RS-DDH gives a neutral F interstitial in K2NaCrF6 (space group Fm-3m) (30-atom cell) a calculated gap between the highest occupied and lowest unoccupied levels of 6.111 eV, a total spin magnetic moment of the cell of 8 μB and a maximum local spin moment of 2.583 μB. DFT (PBEsol) gives Na2SeS (space group P63mc) a heat of formation of -0.81 eV atom⁻¹.